Computed values

r2SCAN ΔSCF on r2SCAN+rVV10 geometries gives a surface Ru atom (bonded to 6 Al and 4 Ru, and to C of the adsorbate; 0.1 Å above the adsorbate-free surface's top heavy atom; one of 2 alike) beside reacted Co(CO)3(NO) (split into C2CoNO3 (on Al and Ru) and CO (on Ru)) on bare, unpassivated (110) RuAl (adsorbed at an areal density of 1.00/nm²) (remark: its lab check passed, but had no case like this; other products may be lower) an E$_{B}$(Ru 3d5/2) − E$_{B}$(substrate Ru 3d5/2) of 0.39 eV, an initial-state contribution to the Ru 3d5/2 core-level shift relative to the substrate peak of 0.38 eV and a ΔBE_final(Ru 3d5/2) vs. substrate peak of 0.01 eV.